First-principles data

## Y2CdS4 (space group I41/amd, #141)
r²SCAN results
cell parameter a: 7.955 angstrom
lattice parameter c: 11.25 angstrom